1. cubic Si (110) covered by cubic Cu3NbS4 (110), lattice match 3: r2SCAN+rVV10 with HSE06 band edges valence offset (film less substrate) -1.00 eV, conduction offset (film less substrate) 0.458 eV
2. cubic Si (110) covered by cubic GaSb (110), lattice match 2: r2SCAN+rVV10 with HSE06 band edges valence offset (film less substrate) 0.309 eV, conduction offset (film less substrate) -0.192 eV; vs expt.: the interface of Si with GaSb: valence band offset = 0.05 eV (Si's edge is the higher, (110) face, amorphous Si on GaSb(110), photoemission), conduction band offset = 0.49 eV (Si's edge is the higher, (110) face, amorphous Si on GaSb(110), staggered gaps, photoemission)
3. B3 AlSb (110) covered by orthorhombic GdScO3 (100): r2SCAN+rVV10 with HSE06 band edges (remark: 4f levels left out) valence offset (film less substrate) -3.23 eV, conduction offset (film less substrate) 1.50 eV
4. cubic HfO2 (110) covered by tetragonal LiOH (001): r2SCAN+rVV10 with HSE06 band edges valence offset (film less substrate) -1.64 eV, conduction offset (film less substrate) -0.887 eV
5. cubic AlP (111)A covered by trigonal Sm2O2S (0001): r2SCAN+rVV10 with HSE06 band edges (remark: 4f levels left out) valence offset (film less substrate) -1.90 eV, conduction offset (film less substrate) -0.233 eV
6. tetragonal CuInS2 (101) covered by trigonal CaCd2P2 (10-11): r2SCAN+rVV10 with HSE06 band edges valence offset (film less substrate) 0.680 eV, conduction offset (film less substrate) 1.11 eV
7. B1 LiF (100) covered by cubic BAs (110): r2SCAN+rVV10 with HSE06 band edges valence offset (film less substrate) 4.31 eV, conduction offset (film less substrate) -5.79 eV
8. cubic RbI (100) covered by orthorhombic CuSbS2 (001): r2SCAN+rVV10 with HSE06 band edges valence offset (film less substrate) 1.05 eV, conduction offset (film less substrate) -1.92 eV
9. cubic PbSe (110) covered by cubic GaSb (110): r2SCAN+rVV10 with HSE06 band edges valence offset (film less substrate) 0.634 eV, conduction offset (film less substrate) 0.938 eV
10. monoclinic BiVO4 (010) covered by cubic antiperovskite K3OI (100): r2SCAN+rVV10 with HSE06 band edges valence offset (film less substrate) 0.634 eV, conduction offset (film less substrate) -0.150 eV
11. cubic ScNiSb (100) covered by cubic InAs (100), lattice match 3: r2SCAN+rVV10 with HSE06 band edges valence offset (film less substrate) -0.640 eV, conduction offset (film less substrate) -0.710 eV
12. Fm-3m BaO(100) on I4/mmm Sr2ZnN2(001): r2SCAN+rVV10 with HSE06 band edges valence offset (film less substrate) -1.58 eV, conduction offset (film less substrate) 0.0252 eV
13. cubic Na2S (111) covered by rhombohedral NaYS2 (10-14), lattice match 2: r2SCAN+rVV10 with HSE06 band edges valence offset (film less substrate) 0.115 eV, conduction offset (film less substrate) -0.289 eV
14. rhombohedral AlF3 (01-12) covered by SiO2 (001) [I-42d]: r2SCAN+rVV10 with HSE06 band edges valence offset (film less substrate) 1.64 eV, conduction offset (film less substrate) -1.28 eV
15. cubic BeSe (110) covered by tetragonal HgCdTe2 (112) [zincblende (110)]: r2SCAN+rVV10 with HSE06 band edges valence offset (film less substrate) 0.924 eV, conduction offset (film less substrate) -1.98 eV
16. C2/m BaBiO3(001) on P63/mmc MoTe2(0001): r2SCAN+rVV10 with HSE06 band edges valence offset (film less substrate) 0.703 eV, conduction offset (film less substrate) 0.0828 eV
17. orthorhombic CaZrO3 (010) covered by cubic Si (110): r2SCAN+rVV10 with HSE06 band edges valence offset (film less substrate) 3.78 eV, conduction offset (film less substrate) -0.740 eV
18. hexagonal ZnO (0001)A covered by trigonal HfSe2 (0001): r2SCAN+rVV10 with HSE06 band edges valence offset (film less substrate) 2.14 eV, conduction offset (film less substrate) 0.616 eV
19. cubic KCl (100) covered by high-temperature hexagonal BaAl2O4 (0001): r2SCAN+rVV10 with HSE06 band edges valence offset (film less substrate) 0.759 eV, conduction offset (film less substrate) -0.200 eV
20. P3121 AlAsO4(0001) on P-3m1 Hf2N2S(0001): r2SCAN+rVV10 with HSE06 band edges valence offset (film less substrate) -3.17 eV, conduction offset (film less substrate) 1.31 eV
21. cubic Si (111) covered by rhombohedral Ba3As2O8 (0001): r2SCAN+rVV10 with HSE06 band edges valence offset (film less substrate) -1.31 eV, conduction offset (film less substrate) 3.84 eV
22. Pnma Bi2S3(100) on F-43m CdTe(110): r2SCAN+rVV10 with HSE06 band edges valence offset (film less substrate) -0.847 eV, conduction offset (film less substrate) -0.512 eV
23. monoclinic As2Se3 (010) covered by rhombohedral GeTe (11-20): r2SCAN+rVV10 with HSE06 band edges valence offset (film less substrate) 1.13 eV, conduction offset (film less substrate) -0.133 eV
24. cubic CaSe (100) covered by cubic GaSb (100), lattice match 2: r2SCAN+rVV10 with HSE06 band edges valence offset (film less substrate) 1.96 eV, conduction offset (film less substrate) -0.272 eV
25. wolframite-type InNbO4 (11-1) covered by tetragonal Sr4P2O (001): r2SCAN+rVV10 with HSE06 band edges valence offset (film less substrate) 2.67 eV, conduction offset (film less substrate) -0.296 eV
26. hexagonal Li3P (0001) covered by cubic SrF2 (111): r2SCAN+rVV10 with HSE06 band edges valence offset (film less substrate) -5.42 eV, conduction offset (film less substrate) 2.37 eV
27. α-GaF3 (10-14) covered by cubic RbCl (100): r2SCAN+rVV10 with HSE06 band edges valence offset (film less substrate) 2.73 eV, conduction offset (film less substrate) 1.26 eV
28. tetragonal SnO2 (100) covered by monoclinic HfSe3 (001): r2SCAN+rVV10 with HSE06 band edges valence offset (film less substrate) 3.11 eV, conduction offset (film less substrate) 1.08 eV
29. orthorhombic OsP2 (010) covered by SnSe (100) [Pnma]: r2SCAN+rVV10 with HSE06 band edges valence offset (film less substrate) 0.392 eV, conduction offset (film less substrate) -0.00247 eV
30. trigonal Si3N4 (10-10) covered by layered LiNbO2 (0001): r2SCAN+rVV10 with HSE06 band edges valence offset (film less substrate) 2.86 eV, conduction offset (film less substrate) -0.924 eV
31. cuprite Cu2O (110) covered by rhombohedral GeTe (11-20): r2SCAN+rVV10 with HSE06 band edges valence offset (film less substrate) 0.504 eV, conduction offset (film less substrate) -0.743 eV
32. R-3m Ca2AsI(10-11) on I-42d CuInS2(110): r2SCAN+rVV10 with HSE06 band edges valence offset (film less substrate) 0.354 eV, conduction offset (film less substrate) 1.27 eV